DFT results

Within r2SCAN, lanthanum palladium silicide (LaPd2Si) (Pnma) is found to have a field gradient Vzz (La) of 9.37 ×10²¹ V/m², a field gradient's asymmetry (La) of 0.45, a quadrupole coupling size (La) of 46.7 MHz, a highest NQR line (La) of 9.79 MHz, a field gradient Vzz (Pd) of 9.31 ×10²¹ V/m² and a field gradient's asymmetry (Pd) of 0.97.

Yb2SiO7C (P-1) was studied in r2SCAN, where its field gradient Vzz (Si) equals 1.92 ×10²¹ V/m², its field gradient's asymmetry (Si) equals 0.40, its field gradient Vzz (C) equals 3.08 ×10²¹ V/m² and its field gradient's asymmetry (C) equals 0.11.

Np2H2TeS (P-3m1) was studied in r2SCAN, where its field gradient Vzz (H) equals -0.43 ×10²¹ V/m², its field gradient's asymmetry (H) equals 0.00, its quadrupole coupling size (H) equals 0.030 MHz, its highest NQR line (H) equals 0.023 MHz, its field gradient Vzz (Te) equals 10.1 ×10²¹ V/m² and its field gradient's asymmetry (Te) equals 0.00.

LaScPt2 (Amm2) was studied in r2SCAN, where its field gradient Vzz (La) equals -4.77 ×10²¹ V/m², its field gradient's asymmetry (La) equals 0.55, its quadrupole coupling size (La) equals 23.8 MHz, its highest NQR line (La) equals 4.93 MHz, its field gradient Vzz (Sc) equals -0.79 ×10²¹ V/m² and its field gradient's asymmetry (Sc) equals 0.19.

potassium gold hydride (K2AuH) (Cmcm) was studied in r2SCAN+rVV10, where its field gradient Vzz (H) equals 0.091 ×10²¹ V/m², its field gradient's asymmetry (H) equals 0.07, its quadrupole coupling size (H) equals 0.0063 MHz and its highest NQR line (H) equals 0.0048 MHz.

Within r2SCAN, Na2BaPbO4 (I-42m) is found to have a field gradient Vzz (Na) of 2.59 ×10²¹ V/m², a field gradient's asymmetry (Na) of 0.00, a quadrupole coupling size (Na) of 6.50 MHz, a highest NQR line (Na) of 3.25 MHz, a field gradient Vzz (Ba) of 3.64 ×10²¹ V/m² and a field gradient's asymmetry (Ba) of 0.00.

Within r2SCAN, Zr3Mn2Pt (P4/mmm) is found to have a field gradient Vzz (Mn) of 1.34 ×10²¹ V/m², a field gradient's asymmetry (Mn) of 0.00, a quadrupole coupling size (Mn) of 10.7 MHz and a highest NQR line (Mn) of 3.21 MHz.

BaBiCuSe3 (P21/m) was studied in r2SCAN+rVV10, where its field gradient Vzz (Ba) equals -3.66 ×10²¹ V/m², its field gradient's asymmetry (Ba) equals 0.37, its quadrupole coupling size (Ba) equals 20.9 MHz, its highest NQR line (Ba) equals 10.7 MHz, its field gradient Vzz (Bi) equals -11.4 ×10²¹ V/m² and its field gradient's asymmetry (Bi) equals 0.14.

Within r2SCAN, holmium copper antimonide (HoCuSb2) (P4/nmm) is found to have a field gradient Vzz (Cu) of 0.10 ×10²¹ V/m², a field gradient's asymmetry (Cu) of 0.00, a quadrupole coupling size (Cu) of 0.545 MHz and a highest NQR line (Cu) of 0.273 MHz.

lithium protactinium fluoride (LiPaF6) (R-3) was studied in r2SCAN, where its field gradient Vzz (F) equals 3.74 ×10²¹ V/m² and its field gradient's asymmetry (F) equals 0.17.

Within r2SCAN, Ga3AlN4 (P-43m) is found to have a field gradient Vzz (Ga) of 1.09 ×10²¹ V/m², a field gradient's asymmetry (Ga) of 0.00, a quadrupole coupling size (Ga) of 4.49 MHz, a highest NQR line (Ga) of 2.25 MHz, a field gradient Vzz (Al) of 0.00 ×10²¹ V/m² and a field gradient Vzz (N) of -1.62 ×10²¹ V/m².

Lu2Pd2In (P4/mbm) was studied in r2SCAN, where its field gradient Vzz (Lu) equals 11.8 ×10²¹ V/m², its field gradient's asymmetry (Lu) equals 0.31, its quadrupole coupling size (Lu) equals 997 MHz, its highest NQR line (Lu) equals 212 MHz, its field gradient Vzz (Pd) equals 11.8 ×10²¹ V/m² and its field gradient's asymmetry (Pd) equals 0.14.

NaTlHg2Cl8 (P-1) was studied in r2SCAN+rVV10, where its field gradient Vzz (Na) equals -0.55 ×10²¹ V/m², its field gradient's asymmetry (Na) equals 0.86, its quadrupole coupling size (Na) equals 1.38 MHz, its highest NQR line (Na) equals 0.768 MHz, its field gradient Vzz (Tl) equals 38.1 ×10²¹ V/m² and its field gradient's asymmetry (Tl) equals 0.17.

lithium protactinium selenide (Li5PaSe5) (C2/m) was studied in r2SCAN, where its field gradient Vzz (Pa) equals 13.3 ×10²¹ V/m² and its field gradient's asymmetry (Pa) equals 0.23.

Within r2SCAN+U, silver nickel fluoride (Ag6NiF12) (R-3) is found to have a field gradient Vzz (Ag) of -9.06 ×10²¹ V/m², a field gradient's asymmetry (Ag) of 0.54, a field gradient Vzz (Ni) of -0.38 ×10²¹ V/m², a field gradient's asymmetry (Ni) of 0.00, a quadrupole coupling size (Ni) of 1.48 MHz and a highest NQR line (Ni) of 0.741 MHz.

thallium lanthanum iron oxide (TlLa2FeO6) (P21/c) was studied in r2SCAN+U, where its field gradient Vzz (La) equals -13.1 ×10²¹ V/m², its field gradient's asymmetry (La) equals 0.25, its quadrupole coupling size (La) equals 65.3 MHz, its highest NQR line (La) equals 13.9 MHz, its field gradient Vzz (Fe) equals -1.38 ×10²¹ V/m² and its field gradient's asymmetry (Fe) equals 0.99.

Within r2SCAN, the Zr-Cu-In compound Zr5CuIn4 (P4/mmm) is found to have a field gradient Vzz (Cu) of -0.58 ×10²¹ V/m², a field gradient's asymmetry (Cu) of 0.00, a quadrupole coupling size (Cu) of 3.10 MHz and a highest NQR line (Cu) of 1.55 MHz.

Within r2SCAN+U, MgVF4 (Cmmm) is found to have a field gradient Vzz (Mg) of 0.90 ×10²¹ V/m², a field gradient's asymmetry (Mg) of 0.04, a quadrupole coupling size (Mg) of 4.34 MHz, a highest NQR line (Mg) of 1.30 MHz, a field gradient Vzz (V) of -0.63 ×10²¹ V/m² and a field gradient's asymmetry (V) of 0.72.

MgCoSn2V3P6O24 (P1) was studied in r2SCAN+U, where its field gradient Vzz (Mg) equals 2.25 ×10²¹ V/m², its field gradient's asymmetry (Mg) equals 0.76, its quadrupole coupling size (Mg) equals 10.8 MHz, its highest NQR line (Mg) equals 2.98 MHz, its field gradient Vzz (Co) equals 8.06 ×10²¹ V/m² and its field gradient's asymmetry (Co) equals 0.71.

hexagonal Laves phase Co2Mg was studied in r2SCAN, where its field gradient Vzz (Mg) equals -0.18 ×10²¹ V/m², its field gradient's asymmetry (Mg) equals 0.00, its quadrupole coupling size (Mg) equals 0.871 MHz and its highest NQR line (Mg) equals 0.261 MHz.

Within r2SCAN, the La-Cu-Sn compound La2CuSn (P21/m) is found to have a field gradient Vzz (Cu) of 7.75 ×10²¹ V/m², a field gradient's asymmetry (Cu) of 0.17, a quadrupole coupling size (Cu) of 41.2 MHz, a highest NQR line (Cu) of 20.7 MHz, a field gradient Vzz (Sn) of 3.62 ×10²¹ V/m² and a field gradient's asymmetry (Sn) of 0.21.

Cs2CdI3Cl (Immm) was studied in r2SCAN+rVV10, where its field gradient Vzz (Cl) equals 12.3 ×10²¹ V/m², its field gradient's asymmetry (Cl) equals 0.11, its quadrupole coupling size (Cl) equals 24.3 MHz and its highest NQR line (Cl) equals 12.2 MHz.

rubidium thallium oxide (RbTlO2) (R-3m) was studied in r2SCAN, where its field gradient Vzz (O) equals -3.80 ×10²¹ V/m², its field gradient's asymmetry (O) equals 0.00, its quadrupole coupling size (O) equals 2.35 MHz and its highest NQR line (O) equals 0.706 MHz.

Within r2SCAN+rVV10, Sr8PdGa2 (C2/m) is found to have a field gradient Vzz (Pd) of -3.99 ×10²¹ V/m², a field gradient's asymmetry (Pd) of 0.49, a quadrupole coupling size (Pd) of 63.7 MHz, a highest NQR line (Pd) of 18.3 MHz, a field gradient Vzz (Ga) of 3.01 ×10²¹ V/m² and a field gradient's asymmetry (Ga) of 0.49.

AgZn4 (Immm) was studied in r2SCAN, where its field gradient Vzz (Ag) equals 2.02 ×10²¹ V/m² and its field gradient's asymmetry (Ag) equals 0.69.

the La-Rh-Pd compound La2Rh2Pd (Immm) was studied in r2SCAN, where its field gradient Vzz (Pd) equals 10.3 ×10²¹ V/m², its field gradient's asymmetry (Pd) equals 0.67, its quadrupole coupling size (Pd) equals 164 MHz and its highest NQR line (Pd) equals 45.8 MHz.

Within r2SCAN, RhCaAsF (P4/nmm) is found to have a field gradient Vzz (Ca) of 0.43 ×10²¹ V/m², a field gradient's asymmetry (Ca) of 0.00, a quadrupole coupling size (Ca) of 0.420 MHz, a highest NQR line (Ca) of 0.090 MHz, a field gradient Vzz (Rh) of 2.85 ×10²¹ V/m² and a field gradient's asymmetry (Rh) of 0.00.

Within r2SCAN+rVV10, CsK3ZnBi2 (P63/mmc) is found to have a field gradient Vzz (Cs) of 0.62 ×10²¹ V/m², a field gradient's asymmetry (Cs) of 0.00, a quadrupole coupling size (Cs) of 0.051 MHz, a highest NQR line (Cs) of 0.011 MHz, a field gradient Vzz (Zn) of -14.4 ×10²¹ V/m² and a field gradient's asymmetry (Zn) of 0.00.

Within r2SCAN, Mg2Zn2Sn (Cmmm) is found to have a field gradient Vzz (Mg) of 0.03 ×10²¹ V/m², a field gradient Vzz (Zn) of 5.22 ×10²¹ V/m², a field gradient's asymmetry (Zn) of 0.66, a quadrupole coupling size (Zn) of 15.4 MHz, a highest NQR line (Zn) of 4.31 MHz and a field gradient Vzz (Sn) of 10.4 ×10²¹ V/m².

the Zr-In compound Zr4In (Imma) was studied in r2SCAN, where its field gradient Vzz (In) equals -1.21 ×10²¹ V/m², its field gradient's asymmetry (In) equals 0.22, its quadrupole coupling size (In) equals 22.7 MHz and its highest NQR line (In) equals 3.76 MHz.

Within r2SCAN+rVV10, Fr2InGaCl6 (Fm-3m) is found to have a field gradient Vzz (Fr) of 0.00 ×10²¹ V/m², a field gradient Vzz (In) of 0.00 ×10²¹ V/m², a field gradient Vzz (Ga) of 0.00 ×10²¹ V/m², a field gradient Vzz (Cl) of 12.8 ×10²¹ V/m², a field gradient's asymmetry (Cl) of 0.00 and a quadrupole coupling size (Cl) of 25.3 MHz.

the Sc-Rh-In compound Sc2RhIn8 (P4/mmm) was studied in r2SCAN, where its field gradient Vzz (Rh) equals 1.04 ×10²¹ V/m² and its field gradient's asymmetry (Rh) equals 0.00.